Simulation summary

compound; case; functional; TS imaginary mode frequency with a frozen slab (absolute value) [cm^-1]; net Bader charge of the adsorbate at the transition state [e]; zero-point vibrational energy correction to the forward reaction barrier [eV]
the reaction Al(acac)(CH3)2* → Al(acac)(CH3)* + CH3* on Mo(111); acac: acetylacetonate; rev-vdW-DF2; 135; -1.33; -0.06